First-principles data

When La,Ge-codoped polar orthorhombic (Pca2_1) ZrO2 with La on 6.25% and Ge on 3.12% of the cation sites and compensating vacancies on 1.56% of the O sites (stress-free, one quasi-random Zr29La2GeO63 cell, uniform polarization reversal through the tetragonal structure) is calculated with r2SCAN+rVV10 (remark: not checked against measurements; probably an upper bound), the switching barrier is 25.5 meV per formula unit.

We ran r2SCAN-D4/SMD//B3LYP-D4 on Ge–Si bond cleavage in GeH2(SiH3)-SiH3 (a cluster model of SiGe) by F⁻ in aqueous solution (3 further explicit waters, etchant at 1 mol/L, direct path with no adduct) (remark: this method missed its lab check; the change with temperature is unreliable; ωB97M-V's barriers for Ge and SiGe are far above those from measured etch rates) and found that its log10 of the Eyring rate per bond in s⁻¹ (80 °C, 1 mol/L of etchant) is -14.3.